First-principles data

DFT-PBEsol gives a single molybdenum adatom at an A-type step, with its square microfacet, on Cu(111) (remark: the adatom is metastable, as it's lower once it enters or rearranges the surface) an adsorption energy difference between the foot of the step and the terrace (step minus terrace, negative if the step is favored) of -1.007 eV. DFT-PBEsol predicts that a single Ir adatom at an A step (with a square microfacet), with Ti in every second site of its edge, of Ir(111) (remark: the added element's arrangement is assumed) has an adsorption energy difference between the foot of the step and the terrace (step minus terrace, negative if the step is favored) of -1.726 eV. DFT-PBEsol gives an Mo adatom at a close-packed step on Mo(110) with W at alternate step-edge sites (remark: the added element's arrangement is assumed) an adsorption energy difference between the foot of the step and the terrace (step minus terrace, negative if the step is favored) of -0.746 eV. RPBE predicts that a single Rh adatom at an A step (with a square microfacet), with Ru in every second site of its edge, of Rh(111) (remark: the slab's magnetism may be an artefact; the added element's arrangement is assumed) has an adsorption energy difference between the foot of the step and the terrace (step minus terrace, negative if the step is favored) of -1.079 eV.